Simulation summary

compound  symmetry  system  functional  result
wurtzite GaAs  -  Asᵢ, in the growth that favours it most  r2SCAN with HSE06 band edges  formation energy in the +1 charge state with the Fermi level at the valence band maximum 2.99 eV; formation energy in the 0 charge state with the Fermi level at the valence band maximum 3.36 eV; formation energy in the -1 charge state with the Fermi level at the valence band maximum 4.25 eV
zirconium chloride ZrCl₄  #13  (100) surface, Cl termination above Cl and Zr  r2SCAN+rVV10  displacement of surface chlorine atoms away from the middle of the slab 0.03 Å
Nb-Au compound Nb₃Au₂  #139  (101) surface, half a plane of Au termination above Nb and Au and, on the other side, half a plane of Au termination above Nb and Nb  r²SCAN  surface energy γ̄ (mean of top and bottom surfaces) 2.18 J m⁻²; azimuthally averaged mean surface stress (tensile > 0) 1.8 N/m
(In₀.₂₅Gd₀.₇₅)₂O₃  #206  random mixed crystal  r²SCAN  volume per atom 15 Å³ per atom
silver oxide Ag₃O  #162  (101̄1) surface, Ag termination above O  r²SCAN  surface energy γ 1.1 J m⁻²
FeBa₃SbO₇  #107  V_Ba[0], site 2a at 0 0 0.37, Ba-rich  r2SCAN+U  E_f 6.9 eV
ZnPtC₄N₄ (111)  #132  half a plane of Pt termination above ZnCN  r²SCAN  occupied surface-state level above the bulk VBM 2.53 eV; unoccupied surface-state position below the conduction band edge 1.78 eV; isotropic part of the surface stress tensor (positive for tension) -0.4 N/m
rock-salt ScS  Fm-3m  (110) surface, ending in ScS over ScS  r²SCAN  surface energy γ 1.1 J m⁻²
U-Co-Ga compound UCoGa₅  #123  (112) surface, 2 Ga termination above UCoGa  r²SCAN  displacement of surface gallium atoms away from the middle of the slab 0.02 Å
hafnium telluride HfTe₃  #11  -  r2SCAN+rVV10  theoretical energy band gap of an isolated layer 0.00 eV
Li₂Rb₂GeO₄ (001)  #2  Rb termination above O  r²SCAN  isotropic part of the surface stress tensor (positive for tension) 0.8 N/m
Mg₂K₂AsP  #99  Al_Mg  HSE  (0/+) defect level above the top of the valence band 2.24 eV; (0/+) defect level below the bottom of the conduction band 0.03 eV